r2SCAN predicts that BaCaZn2Al2 [P-3m1, no. 164] has a mean atomic volume of 25.2 Å³ per atom. PET-OMAD-S (machine-learned potential) predicts that WNi2 [P6/mmm, no. 191] has a mean atomic volume of 12.0 Å³ per atom. r2SCAN gives ZnHfN2 [I41/amd, no. 141] a mean atomic volume of 11.3 Å³ per atom. MACE-MPA-0 (machine-learned potential) predicts that RbTlO [R3m] has a mean atomic volume of 25.4 Å³ per atom.